Calculated properties

Task: estimate the r²SCAN result for the indium manganese vanadium bromide InMnVBr6 in #149.
Answer: magnetization M 0.8 μB per atom

Task: estimate the r²SCAN result for TaAl2 intermetallic in #63.
Answer: mean atomic volume 16 Å³ per atom

Q: What does GGA-PBEsol give for rocksalt magnesium selenide in #225?
A: The mean atomic volume is 20 Å³ per atom.

Task: estimate the vdW-DF2 result for Pd3Sn intermetallic in #59.
Answer: density of states within about 0.2 eV of the Fermi energy 0.454 states/eV per atom

Q: What does PET-OMat-S (machine-learned potential) give for MnFe2Pd3 intermetallic in #123 (lattice parameters set to MnFe2Co3 values)?
A: The lowest zone-center optical phonon frequency (negative if imaginary) is 142.7 cm^-1.

Q: What does EAM (force field) give for NiCu3Al2 in P-3m1?
A: The lowest zone-center optical phonon frequency (negative if imaginary) is 39.03 cm^-1.

Q: What does GGA-PBEsol give for Pb2SiS4 in P21/m?
A: The lowest zone-center optical phonon frequency (negative if imaginary) is -61.24 cm^-1, the orientationally averaged electronic relative permittivity εr,∞ is 9.128 and the directionally averaged long-wavelength refractive index is 3.021.

Q: What does PET-OMat-S (machine-learned potential) give for the yttrium titanium nitride YTiN2 in #166?
A: The lowest zone-center optical phonon frequency (negative if imaginary) is 161.6 cm^-1.

Task: estimate the DFT-LDA result for Y2Fe2CSi2 in C2/m (at 6 GPa).
Answer: density of states within about 0.2 eV of the Fermi energy 0.457 states/eV per atom

Task: estimate the PET-OMat-S (machine-learned potential) result for the lanthanum iridium germanide LaIrGe in #129 (remark: without LO-TO splitting).
Answer: ω_max(Γ) 206 cm^-1

Task: estimate the GGA-PBEsol result for CaZr2Ir2 intermetallic in #139 (under biaxial strain of +3% in the (001) plane, other dimensions fixed).
Answer: lowest zone-center optical phonon frequency (negative if imaginary) 93.27 cm^-1

Q: What does r²SCAN give for the tin cadmium selenide SnCd4Se5 in #82 (+1% isotropic strain within the (001) plane)?
A: The ε⊥ (normal to the (001) plane) is -1.558 %.